{"formula": "NbAl3", "sg": "I4/mmm", "case": "(211) surface, outer planes as cut: Nb/Al/Al/Al at depths of 0.0/0.4/0.8/1.3 Å, axes: 3.8 × 3.8 × 8.6 Å", "xc": "r2SCAN+rVV10//rev-vdW-DF2", "remark": "not checked against measurements", "work function φ [eV]": 3.71}
{"formula": "amorphous indium gallium zinc oxide with an atomic ratio of In:Ga:Zn = 1:1:2", "case": "Zn atom (bonded to 4 O; 3.35 Å from the defect) at interstitial H (charge +1; as a hydroxyl; nearest metals Zn at 2.5 Å, Zn at 2.6 Å, In at 2.8 Å, Zn at 2.8 Å and Zn at 2.9 Å)", "xc": "r2SCAN", "remark": "such values missed their lab check; a learned potential made the glass", "electric quadrupole interaction constant C_Q(⁶⁷Zn) [MHz]": 26.1, "electric field gradient asymmetry parameter": 0.19}
{"formula": "amorphous indium gallium zinc oxide with an atomic ratio of In:Ga:Zn = 2:1:2", "case": "Zn atom (bonded to 4 O at 1.90 to 2.23 Å), undefected host, quenched structure no. 1", "xc": "r2SCAN", "remark": "such values missed their lab check; a learned potential made the glass", "electric quadrupole interaction constant C_Q(⁶⁷Zn) [MHz]": 34.7, "electric field gradient asymmetry parameter": 0.43}
{"formula": "the transition state of the gas-phase oxidative addition MoCp(CO)(NO) + H2 → MoH2Cp(CO)(NO)", "case": "quintet path, step 2 of 2", "xc": "ωB97X-D3(BJ)", "scissile H–H bond distance [angstrom]": 1.32, "Mayer bond order of the breaking H–H bond": 0.18, "Mo-H bond distance (bond that forms during the reaction) [angstrom]": 1.69}
{"formula": "Zr2Al4C5", "sg": "R-3m", "case": "r2SCAN structure", "xc": "LAK", "⟨v_F⟩ [×10⁵ m/s]": 4.18}
{"formula": "Pd-Pb compound PdPb₂", "sg": "I4/mcm, No. 140", "case": "structure optimized with r2SCAN", "xc": "r2SCAN", "⟨v_F⟩ [×10⁵ m/s]": 8.48}
{"formula": "amorphous Al₂O₃ surface with an OH density of 7.2 nm⁻²", "case": "reaction [C2H3O2]* + MoF6 → F* + [C2H3O2]MoF5* at a full inhibitor layer of acetic acid (bound by AcOH + OH* → C2H3O2* + H2O; 5.4 per nm²), less one molecule per cell,, 1.11 nm² supercell, gas pressure 10 Pa", "xc": "transition-state theory on rev-vdW-DF2//r2SCAN+rVV10", "remark": "not checked against measurements; from a constrained structure, not a true saddle; one patch of a glass that a learned potential made; the product can fall back, so it assumes a further step that takes 1 s; the reference layer relaxed to a lower form; the slab has a lower form; with estimated vibrations", "log10 of the net rate per site in s⁻¹ at 250 °C, ignoring competing reactions": -16.0, "log10 of the net rate per site in s⁻¹ at 400 °C, ignoring competing reactions": -15.3, "log10 of the net rate per site in s⁻¹ at 550 °C, ignoring competing reactions": -14.8}
{"formula": "gas-phase dissociation Ti(MeCp)I3⁺ (rearranged) → Ti(MeCp)I2 + I⁺", "xc": "ωB97M-V//ωB97X-D3(BJ)", "remark": "not checked against measurements; far from the other functionals; includes a large, rough spin-orbit shift", "reaction energy for dissociation at 0 K [eV]": 3.93}
{"formula": "the transition state for diffusion of C into the Al/Co-terminated CoAl(110) surface", "case": "1.5 C atoms/nm², between its most stable site on the surface and that up to 2.15 Å deep", "xc": "rev-vdW-DF2", "max. host atom displacement [angstrom]": 0.67, "lattice distortion energy of the host [eV]": 1.27}
{"formula": "Pt(111) (clean surface)", "case": "reaction MoCl5 → MoCl4* + Cl* at a full inhibitor layer of aniline (bound by aniline → aniline*; 1.8 per nm²), less one molecule per cell,, 1.67 nm² supercell", "xc": "r2SCAN+rVV10", "reacting Mo-Cl distance at the transition state [angstrom]": 3.18, "reacting Mo-Pt distance at the transition state [angstrom]": 2.48, "reacting Cl-Pt distance at the transition state [angstrom]": 3.54}
{"formula": "hydrogen-passivated Si(111) surface with one H per outermost Si atom", "case": "O atom (in C2H5O2; bonded to H and C) of reacted acetic acid (turned into C2H5O2 (with H from the slab, on Si)), areal coverage of 0.87 per square nanometer", "xc": "r2SCAN ΔSCF on r2SCAN+rVV10 geometries", "remark": "other products may be lower", "BE(O 1s) relative to E_vac of the surface prior to adsorption (single-line experimental calibration) [eV]": 537.73}
{"formula": "tausonite (O₃SrTi)", "case": "lanthanum at the strontium position", "xc": "HSE06 + a hydrogenic model with r2SCAN's band mass", "remark": "less sure for a partly filled d or f shell; the host's gap is unsure; this method missed its lab check", "E(0/+1) - E_VBM [eV]": 3.33, "E_CBM - E(0/+1) [eV]": 0.00}
{"formula": "gaseous GeH2Et2", "case": "name: diethylgermane", "xc": "ωB97M-V//ωB97X-D3(BJ)", "change in cation energy upon geometry optimization from the neutral structure [eV]": -0.87}
{"formula": "zinc-blende GeSi", "sg": "F-43m", "case": "vacancy on Ge's site, ordered model, charge +2", "xc": "r2SCAN", "remark": "a lower structure may have been missed; this charge state may not be the stable one", "distance of the 4 nearest-neighbour Si atoms from the vacant lattice site [angstrom]": 2.35}
{"formula": "Al", "sg": "Fm3̄m, No. 225", "case": "N_i-S_Al defect pair (S off-center), supercell of 108 sites, d(N–S) = 3.40 Å, no host neighbors in common, CN(N–Al) = 4, CN(S–Al) = 3", "xc": "r2SCAN", "relaxation volume difference ΔΩ_rel (pair minus sum of isolated defects) [Å³]": -1.6, "largest displacement among the host lattice atoms [angstrom]": 0.30, "N Bader charge [e]": -2.49, "minimum N-Al distance [angstrom]": 1.84, "S Bader charge [e]": -1.77, "minimum S-Al distance [angstrom]": 2.38}
{"formula": "aqueous cleavage of the Si-Si bond of Si(BH3⁻)(SiH3)(OH)-SiH3 (a cluster model of silicon with boron) by HF", "case": "1 M etchant, +3 explicit H2O, direct reaction, no adduct formed", "xc": "LC-ωPBE-D3(BJ)/SMD//B3LYP-D4", "remark": "this method missed its lab check; the change with temperature is unreliable", "log10 of the per-bond transition state theory rate in s⁻¹ at 80 °C in 1 M etchant": -6.0}